Calculated properties

Formula & Symmetry & Theory & Bandgap pressure coefficient α_P [meV/GPa] & Computed band-gap deformation potential dE_g/d ln V [eV] & Computed change in the smallest direct energy gap per unit volumetric strain [eV] & Inverse volume compressibility [GPa] \\
\hline
Ca2S3Sr & Immm & r2SCAN meta-GGA & -37.4 & 2.16 & 1.43 & 57.8 \\